Calculated properties

Crystal  Symmetry  Case  Theory  E_vac − EF [eV]
Nb2VAu  P4/mmm  (110) surface, 6.8 Å film  r2SCAN+SOC  4.39